compound; case; functional; result
gaseous Ga(MeCp); name: (methylcyclopentadienyl)gallium; ωB97X-D3(BJ); zero-point vibrational energy 3.039 eV
gaseous Ru(CO)4(SMe2)⁺; doublet, cation of: tetracarbonyl(dimethyl sulfide)ruthenium; ωB97X-D3(BJ); zero-point vibrational energy 3.054 eV
gaseous RuCl3(NH2)⁺; doublet, cation of: amidotrichlororuthenium; ωB97X-D3(BJ); "zero-point vibrational energy 0.846 eV; lowest harmonic vibrational frequency 108 1/cm; highest ν_harm 3595 1/cm"
gaseous ZnEt(OtBu)⁺; doublet, cation of: (tert-butoxo)(ethyl)zinc; ωB97X-D3(BJ); zero-point vibrational energy 5.157 eV
gaseous GeCl(OMe)⁻; doublet, anion of: chloro(methoxo)germanium; ωB97X-D3(BJ); "zero-point vibrational energy 1.143 eV; lowest harmonic vibrational frequency 88 1/cm; highest ν_harm 3042 1/cm"
gaseous Co(EtCp)H⁺; triplet, rearranged, cation of: (ethylcyclopentadienyl)hydridocobalt; ωB97X-D3(BJ); zero-point vibrational energy 4.142 eV
gaseous CF3CH=CHCF3⁺; doublet, cation of: (E)-1,1,1,4,4,4-hexafluoro-2-butene; ωB97X-D3(BJ); zero-point vibrational energy 1.661 eV
gaseous NHF2⁺; doublet, cation of: difluoroamine; ωB97X-D3(BJ); zero-point vibrational energy 0.533 eV
gaseous Si(NMe2)⁺; singlet, cation of: (dimethylamido)silicon; ωB97X-D3(BJ); zero-point vibrational energy 2.261 eV
gaseous Zr(MeCp)(OMe)⁺; doublet, cation of: methoxo(methylcyclopentadienyl)zirconium; ωB97X-D3(BJ); zero-point vibrational energy 4.187 eV
gaseous BEt; name: ethylboron; ωB97X-D3(BJ); "zero-point vibrational energy 1.768 eV; lowest harmonic vibrational frequency 165 1/cm; highest ν_harm 3149 1/cm"
gaseous GeOCl2⁺; doublet, cation of: dichlorooxogermanium; ωB97X-D3(BJ); zero-point vibrational energy 0.145 eV
gaseous NiS⁺; quartet, cation of: nickel monosulfide; ωB97X-D3(BJ); "zero-point vibrational energy 0.023 eV; vibrational frequency (harmonic) 368 1/cm"
gaseous Ru(MeCp)(NH2)⁺; doublet, cation of: amido(methylcyclopentadienyl)ruthenium; ωB97X-D3(BJ); zero-point vibrational energy 3.809 eV
gaseous W(OH)4; name: tetrahydroxotungsten; ωB97X-D3(BJ); zero-point vibrational energy 1.459 eV
gaseous MoCp(CO)(NO)⁺; doublet, cation of: carbonyl(cyclopentadienyl)(nitrosyl)molybdenum; ωB97X-D3(BJ); zero-point vibrational energy 2.777 eV